Computed values

DFT (r2SCAN) gives La$_2$Pd$_4$AuGe$_3$ (P$\bar{4}$m2) a N(E$_F$) with SOC of 0.58 per eV per atom.
DFT (r2SCAN) gives HfPdAl (Pnma) a N(E$_F$) with SOC of 0.56 per eV per atom.
DFT (r2SCAN) predicts that Ag4Au8Si (Pmm2) has a N(E$_F$) with SOC of 0.28 per eV per atom.
r2SCAN+rVV10 predicts that RaCe$_2$S$_3$ (P$\bar{3}$m1) has a N(E$_F$) with SOC of 0.57 per eV per atom.
DFT (r2SCAN) gives PrRh₂Sn₄ (Pnma) a N(E$_F$) with SOC of 0.30 per eV per atom.
r2SCAN+rVV10 predicts that TiV$_2$Te$_6$ (P$\bar{1}$) has a N(E$_F$) with SOC of 0.35 per eV per atom.
DFT (r2SCAN) gives Ni$_3$IrGe$_4$ (Pm) a N(E$_F$) with SOC of 0.28 per eV per atom.
DFT (r2SCAN) gives YNi$_2$Sb$_2$ (P4/nmm) a N(E$_F$) with SOC of 0.39 per eV per atom.
DFT (r2SCAN) predicts that CaAcZn2 (Fm-3m) has a N(E$_F$) with SOC of 0.64 per eV per atom.
DFT (r2SCAN) predicts that Cu$_3$Au$_7$Al$_2$ (P$\bar{1}$) has a N(E$_F$) with SOC of 0.26 per eV per atom.
DFT (r2SCAN) gives Ca3Ag2AuIn3 (P-62m) a N(E$_F$) with SOC of 0.54 per eV per atom.
DFT (r2SCAN) gives SrIrPdAl$_2$ (P4/nmm) a N(E$_F$) with SOC of 0.47 per eV per atom.